Computed values

Q: What does r2SCAN on HSE06 geometries give for lanthanum incorporated on the zirconium sublattice paired with scandium incorporated on the zirconium sublattice (La_Zr–Sc_Zr) in m-zirconium dioxide (defect charge -1, electron spin 1/2, point symmetry ~C1) (remark: this charge is never the stable one)?
A: The total spin-up minus spin-down population of the La atoms is 0.02 electrons, the total spin-up minus spin-down population of the O atoms is 1.01 electrons, the total spin-up minus spin-down population of the Sc atoms is -0.01 electrons and the total spin-up minus spin-down population of the Zr atoms is -0.02 electrons.